Simulation summary

Compound & Symmetry & Functional & Remark & Computed bandgap [eV] & experiment \\
\hline
MgBe2(PO4)2 & P-3 & HSE06 & - & 8.21 & - \\
ZnF2 & I-42d & HSE06 & - & 6.65 & ZnF2 (P42/mnm): band gap 7.0 eV \\
ErAlO3 & Pnma & HSE06 & 4f levels left out & 7.76 & - \\
B2S2O9 & C2 & r²SCAN+rVV10 & - & 7.70 & - \\
KZr4N5 & R-3m & GGA-PBEsol & - & 0.00 & - \\
Ca8Cd7As6Se6 & Pm & DD-r²SCANH with spin-orbit coupling & - & 0.98 & - \\
Rb3K(TeO3)2 & P-3 & HSE06 & - & 4.78 & - \\
ilmenite-type LiTaO3 & R-3 & r²SCAN & - & 5.00 & LiTaO3 (R3c): band gap 4.7 eV \\